DFT results

gas-phase electron-impact dissociative ionization MnH(CO)3 + e⁻ → CO⁺ + MnH(CO)2 + 2e⁻ | r2SCAN-D4//ωB97X-D3(BJ) (remark: not checked against measurements; a ground state's spin is unsure) | Eth (thermochemical, 0 K) 15.46 eV
Al2O3/SiO2/(001) Si heterostructure, mean line of the regular O atoms inside the amorphous Al2O3 in a stack | r2SCAN ΔSCF on HSE06 geometries (remark: one small model of the interface; includes this model's interface dipole) | ΔEB(O 1s) relative to the average inside the amorphous SiO2 on the upper channel face -0.63 eV
Al-doped tetragonal ZrO2 (P42/nmc, 12.5% cation substitution, 3.12% of O sites vacant for charge compensation) with dopants sequentially filling adjacent cation planes perpendicular to the b axis of the polar phase, variable-cell relaxation to zero stress, Zr28Al4O62 supercell | r2SCAN+rVV10 | effective CN of Al 4.2 | average bond length lav of Al 1.805 angstrom | effective CN of Zr 6.7 | average bond length lav of Zr 2.152 angstrom | effective CN of O 3.1 | average bond length lav of O 2.091 angstrom
dissociative electron attachment to gas-phase C4H2 forming CH⁻ and CHCC, parent molecule: butadiyne | PBE0-D3(BJ)//ωB97X-D3(BJ) (remark: not checked against measurements) | Eth (thermochemical, 0 K) 7.46 eV
Ti substituting for Al at the Σ3 (112)[1-10] symmetric tilt grain boundary in CsCl-type RuAl, substituting on the most compressed Al site, one solute atom per 0.87 nm² | r²SCAN (remark: not checked against measurements; the host has moments that may be an artifact) | segregation energy relative to a substitutional site in bulk RuAl (negative = favorable segregation) 0.03 eV
the reaction Ta(HBr)NBr3* → TaNBr3* + HBr* on N-terminated ε-TaN(10-11) | r2SCAN+rVV10//rev-vdW-DF2 (remark: the same calculation in rev-vdW-DF2 missed its lab check; the saddle has no imaginary mode on a rigid slab) | forward barrier Ea,fwd, referenced to the adsorbed reactant 0.67 eV
isolated neutral H–Re atom pair, lowest-lying state found, measured from the free-atom dissociation limit | scalar-relativistic r2SCAN (remark: not checked against measurements) | V(r = 0.3 Å) 504.0 eV | V(r = 0.35 Å) 346.7 eV | V(r = 0.4 Å) 246.3 eV
InGaZnO4 (amorphous), Ga atom (bonded to 4 O; 2.17 Å from the defect) at an O vacancy (charge +2; the missing O was bonded to 2 Ga and 1 Zn; nearest metals Zn at 1.8 Å, Ga at 2.2 Å, Ga at 2.3 Å, Zn at 2.9 Å and Zn at 3.4 Å) | LAK on r2SCAN geometries (remark: such values missed their lab check; a learned potential made the glass) | gallium-71 quadrupolar coupling C_Q 8.1 MHz
the aqueous conversion of [MoCl2(OH)3(H2O)]⁻ (distorted octahedral, triplet) to [MoCl2(OH)3]⁻ (trigonal bipyramidal, triplet), balanced by liquid water | ωB97M-V/SMD//B3LYP-D4 with no outer waters (remark: not checked against measurements) | standard-state Gibbs free energy change (25 °C) -8.9 kJ/mol
gas-phase reaction Li(triaz) → Li + triaz, triaz: 1,3-diisopropyltriazenido | PBE0-D3(BJ) | initial-state Li-N bond length for the ligand that is lost 1.889 angstrom | total Mayer-Wiberg bond order to the leaving ligand 0.41 | Bader charge of the leaving ligand in the reactant -0.91 e | electronic dissociation energy to unrelaxed fragments 373 kJ/mol
Cu substituting for one W atom in the first layer of the W(110) surface | BEEF-vdW on rescaled rev-vdW-DF2 geometries (remark: the same calculation in rev-vdW-DF2 missed its lab check on pure metals) | reaction energy ΔE for host + Cu(s) → Cu-substituted host + W(s) 0.34 eV | energy of the impurity at this site relative to the same kind of site 4.4 Å deep (negative means more stable here) -1.17 eV
α-cristobalite SiO2(101), θ(F) = 4.9 nm⁻², ligand transfer F* + Hacac → acac* + HF, which hands acac to a top Si atom (originally bonded to 3 O and 1 F), periodic surface cell, 1.63 nm² in area | HSE06-D3(BJ)//r2SCAN+rVV10 (remark: r2SCAN+rVV10 missed its lab check on barriers; the product has a lower form) | overall activation barrier including product desorption (maximum energy increase from any state to a subsequent one) 1.27 eV
amorphous mixed oxide of indium, gallium and zinc in the atomic proportions 4:2:3, Ga atom (with a share of the trapped electrons; neighbours O at 1.86, 1.90 and 1.94 Å; nearest metal In at 2.76 Å; 3.07 Å from the defect) at interstitial H (charge -1; as a hydroxyl; nearest metals Zn at 2.7 Å, Ga at 2.7 Å, Zn at 2.7 Å, In at 2.8 Å and In at 3.0 Å) | LAK on r2SCAN geometries (remark: such values missed their lab check; a learned potential made the glass; metals trap two of the electrons, and in HSE06 such forms are almost never as stable as charge +1; includes a lasting rearrangement of the glass) | gallium-71 quadrupolar coupling C_Q 17.8 MHz | quadrupolar asymmetry parameter ηQ 0.70
non-crystalline HfO2 with 6.7 surface OH groups per square nanometer, reaction MoCl5 → MoCl4* + Cl* at a full inhibitor layer of butylphosphonic acid (bound by BuPO3H2 + OH* → PC4H10O3* + H2O; 3.3 per nm²), 1.19 nm² supercell, gas pressure 10 Pa | transition-state theory on HSE06-D3(BJ)//r2SCAN+rVV10 (remark: not checked against measurements; an unconfirmed saddle; one patch of a glass that a learned potential made; the product can fall back, so it assumes a further step that takes 1 s; with estimated vibrations) | base-10 logarithm of the per-site net rate in s⁻¹ at 250 °C, assuming no competing reactions -9.8 | base-10 logarithm of the per-site net rate in s⁻¹ at 400 °C, assuming no competing reactions -10.7 | base-10 logarithm of the per-site net rate in s⁻¹ at 550 °C, assuming no competing reactions -11.3
first intermediate in the aqueous cleavage of the Si-O bond of SiH(OH)2-OSiH3 (a cluster model of hydrogen silsesquioxane) by HF with H3O⁺, 3 further explicit waters, etchant at 1 mol/L, its parts already together, associative path; at this point: adduct | B3LYP-D4/C-PCM | Si-O bond distance (bond to the leaving group) 1.783 angstrom | Si–F distance to the incoming group 1.734 angstrom | angle of the new bond relative to the bond to the leaving group 177 deg
second transition state in the aqueous cleavage of the Ga-N bond of [Ga(OH)3-NH2]⁻ (a cluster model of GaN in an alkali) by H2O2 (keeping its O-O bond), 3 further explicit waters, etchant at 1 mol/L, a path on which the metal first binds the new group; at this point: Ga-N breaks | ωB97M-V/SMD//B3LYP-D4 | Ga(central)–N(leaving) Wiberg index 0.10 | IAO charge on the central Ga atom 1.29 e | intrinsic atomic orbital (IAO) charge of the departing nitrogen -0.84 e
gaseous C6F12O, name: perfluoro(2-methyl-3-pentanone) | binary-encounter-Bethe (BEB) theory on Hartree-Fock orbitals with an ωB97M-V threshold (remark: not checked against measurements) | electron-impact ionization rate constant (Maxwellian EEDF, Te = 2 eV) 3.4e-17 m³/s | electron-impact ionization rate constant (Maxwellian EEDF, Te = 3 eV) 4.8e-16 m³/s | electron-impact ionization rate constant (Maxwellian EEDF, Te = 5 eV) 6e-15 m³/s | electron-impact ionization rate constant (Maxwellian EEDF, Te = 10 eV) 5.9e-14 m³/s
Cl2 on H-terminated Si(110), all top-layer Si dangling bonds capped by H, intact molecule, surface coverage 0.80 nm^-2 | rev-vdW-DF2//r2SCAN+rVV10 (remark: not checked against measurements; at best metastable, as a reacted form is lower in r2SCAN+rVV10) | adsorption energy E_ads (negative = exothermic) -0.23 eV
gas-phase dissociative electron attachment e⁻ + MnMe(CO) → Mn(CO)⁻ + CH3 | PBE0-D3(BJ)//ωB97X-D3(BJ) (remark: not checked against measurements; a structure keeps a stray imaginary mode) | Eth (thermochemical, 0 K) 1.89 eV
amorphous In-Ga-Zn oxide (In:Ga:Zn = 3:1:2), In atom (neighbours O at 2.07, 2.09, 2.11, 2.18 and 2.21 Å; nearest metal In at 3.17 Å; 2.94 Å from the defect) at interstitial H (charge +1; as a hydroxyl; nearest metals Zn at 2.2 Å, Ga at 2.5 Å, In at 2.6 Å, In at 2.9 Å and In at 2.9 Å) | LAK on r2SCAN geometries (remark: such values missed their lab check, which had only other elements; a learned potential made the glass) | indium-115 quadrupolar coupling C_Q 268 MHz | quadrupolar asymmetry parameter ηQ 0.42
bare NiSi(010), in the setting Pnma, whose b is the shortest axis, N atom (in N2; bonded to N) of reacted N2O (split into N2 (on Ni) and O (on Si)), coverage 0.89 per nm² | r2SCAN ΔSCF on r2SCAN+rVV10 geometries (remark: its lab check passed, but had no case like this; the thin slab distorts; the surface is metastable, as it has a lower form; other products may be lower) | N 1s core-level binding energy relative to EF (calibrated against one experimental peak) 399.29 eV
V_O in a-In-Ga-O (In:Ga = 2:1), EF at CBM, ½O2 as reference state, 180-atom structure no. 8 | HSE (remark: a learned potential made the glass; not checked against measurements; the highest saddle's energy is only estimated) | combined formation (lowest) and long-range migration energy, E_f + Eb, in the +2 charge state 2.26 eV
bixbyite Y2O3, gallium substituting for yttrium (Ga_{Y}), Wyckoff 8a site, 6-fold coordinated by O, mean neighbour distance 2.28 Å | HSE (remark: this charge state isn't settled) | Ga–O nearest-neighbour bond length for charge 0 2.10 angstrom | displacement of Ga from the lattice site in charge state 0 0.01 angstrom | Ga–O nearest-neighbour bond length for charge -2 2.54 angstrom | displacement of Ga from the lattice site in charge state -2 0.01 angstrom
the gas-phase reaction Ir(allyl)(chd) → Ir(allyl) + chd, chd: 1,3-cyclohexadiene | r2SCAN-D4//PBE0-D3(BJ) (remark: not checked against measurements) | bond dissociation enthalpy (BDE) at 298 K 327.3 kJ/mol